crystal; space group; system; functional; result
Cu2AlBSe4; I-4; -; Boltzmann equation in r2SCAN; "fraction of the phonon thermal conductivity carried by interband tunneling at room temperature (r2SCAN BTE) 2.58 %; lattice thermal conductivity anisotropy ratio κ_max/κ_min at room temperature (BTE, r2SCAN) 1.10; lowest directional κL at room temperature (r2SCAN) 4.87 W/(m·K); r2SCAN Boltzmann-equation mean phonon linewidth relative to frequency at room temperature 1.96 %; r2SCAN BTE lattice thermal conductivity at room temperature, averaged over x, y and z 5.04 W/(m·K)"
Ca₃LaTe₄; Pm3̄m; -; r2SCAN meta-GGA; "reflectivity difference ΔR between polarisations at λ = 633 nm 0 points; imaginary part of the interband dielectric function averaged over 800–2500 nm 1.4; average 700–1350 nm optical absorption per particle volume for a small spherical nanoparticle in water 13.0 μm² per μm³; average 400–700 nm optical absorption per particle volume for a small spherical nanoparticle in water 1.4 μm² per μm³"
TaV₂C; P4/nmm; -; anisotropic Eliashberg theory in r2SCAN; superconducting transition temperature from anisotropic Eliashberg theory with the r2SCAN functional 8.2 K
Ta2O2(Se2O5)(SeO3)2; Pc; -; DD-r2SCANH with spin-orbit coupling; calculated bandgap 4.93 eV
ZrTi₅N₄; C2/m; -; PBEsol, Reuss's bound at 300 K; Reuss lower bound on the bulk modulus at room temperature from GGA-PBEsol 204.0 GPa
Zr₆MnBi₂; P6̄2m; -; r2SCAN meta-GGA; net magnetic moment μ 0.00 μB/atom
CaScPd2; P4/mmm; -; r2SCAN meta-GGA; heat of formation -0.81 eV per atom
Hf₂(CN₂)N₂; P3̄m1; -; r2SCAN meta-GGA; "density 8.21 g/cm^3; decomposition energy (negative if stable) -41 meV per atom; cohesive energy of the solid 6.94 eV per atom"
CaCo₂As₂; I4/mmm; (103) facet; r2SCAN meta-GGA; WF 4.03 eV
BiMg2FeO6; R3; -; r2SCAN+U; net magnetic moment μ 0.00 μB/atom
wolframite-type magnesium wolframate; P2/c; -; r2SCAN+rVV10; "shear modulus of elasticity 71 GPa; tensile modulus 184 GPa"
Mg₂CdSe₃; Cmc2₁; -; r2SCANh; heat of formation -1.28 eV per atom
AlTa₂O₆; Cmmm; -; HSE06 hybrid DFT; calculated bandgap 1.05 eV
neodymium oxycyanamide; P3̄m1; -; Boltzmann equation in r2SCAN; "fraction of the phonon thermal conductivity carried by interband tunneling at room temperature (r2SCAN BTE) 4.00 %; lattice thermal conductivity anisotropy ratio κ_max/κ_min at room temperature (BTE, r2SCAN) 2.07; minimum principal component of κph(300 K) from the BTE at the r²SCAN level 5.22 W/(m·K); r2SCAN Boltzmann-equation mean phonon linewidth relative to frequency at room temperature 2.70 %; r2SCAN BTE lattice thermal conductivity at room temperature, averaged over x, y and z 8.95 W/(m·K); isotropically averaged lattice contribution to the thermal conductivity for a crystallite size of 20 nm at room temperature (DFT, r2SCAN) 3.84 W/(m·K)"
LiMgAlF₆; P321; -; r2SCAN+rVV10; lattice contribution to the thermal conductivity at room temperature, maximized over direction (Boltzmann equation, r2SCAN functional) 6.28 W/(m·K)
Co₃Te₈; R3̄; -; r2SCAN+rVV10; bulk modulus K 62 GPa
Cu3GaS4; I-42m; -; HSE06 hybrid DFT; heat of formation -0.41 eV per atom
Sc₅Bi₄Se; I4/mmm; -; Allen and Dynes's formula (on r2SCAN's linear response, with PBEsol's spin-orbit correction); "isotropic Eliashberg Tc 0.3 K; ξ0 (clean limit, r2SCAN + any SOC correction) 1300 nm"
MgCoTi(AsO₄)₃; R3c; -; r2SCAN+U; bulk modulus K 123 GPa
Mg₇SiN₆; Ibam; -; r2SCAN meta-GGA; "aa component of the lattice thermal conductivity tensor at room temperature (BTE with r2SCAN force constants) 8.81 W/(m·K); b-axis κl at room temperature obtained by solving the BTE with the r²SCAN functional 8.91 W/(m·K); lattice contribution to the c-axis thermal conductivity at room temperature from Boltzmann transport theory at the r2SCAN level 7.33 W/(m·K); cutoff MFP giving half of the total lattice thermal conductivity at room temperature by the BTE with the r2SCAN meta-GGA 52.2 nm; average lattice thermal conductivity κL at room temperature without isotope scattering (Boltzmann transport equation, r2SCAN) 8.45 W/(m·K); r2SCAN BTE 4ph share of heat-carrying phonon scattering at room temperature 8.7 %"
AgMg₂GaSe₄; I4̄2m; gap: G0W0, wavelength: 532, pitch: 239, height: 266; Meep, on r2SCAN with the gap of G0W0 from r2SCAN; metalens zone efficiency at 532 nm 52 %
DyNiZn; P-62m; -; r2SCAN meta-GGA; "shear modulus of elasticity 34 GPa; tensile modulus 91 GPa"
Li2ZnSiO4; Pmn21; -; r2SCAN+U; "shear modulus of elasticity 53 GPa; tensile modulus 135 GPa"
Li₂CuSn; F4̄3m; -; G0W0 from r2SCAN; "inelastic lifetime τ of 2 eV electrons in the G0W0 approximation 9.3 fs; mean free path for inelastic scattering of 2 eV electrons at the G0W0 level 6.4 nm; mean free path for inelastic scattering of 5 eV electrons at the G0W0 level 2.9 nm; quasihole lifetime at 2 eV from one-shot GW 6.1 fs; hot-hole inelastic mean free path λh at 2 eV from one-shot GW 2.8 nm"